At the optB88-vdW level, Heusler NbCo2Al (space group Fm-3m) shows a total magnetic moment per atom of 0.50 Bohr magnetons per atom. As measured, it has a saturation moment per atom of 0.338 μB (L2_1).

According to r2SCAN, Hf2GeN (space group #194) has a formation energy per atom of -1.18 eV per atom.

At the r2SCAN level, Rb2CaThTe4 (space group #10) shows a directional harmonic mean hole mass ⟨1/mh*⟩⁻¹ of 0.591 m0.

At the HSE06 level, SrNiSi (space group #129) shows an average DOS within approximately ±0.2 eV of the Fermi level of 0.513 states/eV per atom, a G_VRH of 21.97 GPa, a Hill-averaged Young's modulus of 52.95 GPa, an elastic stiffness constant C11 of 102.2 GPa, an elastic stiffness constant C12 of -0.56 GPa and an elastic stiffness constant C13 of 13.21 GPa.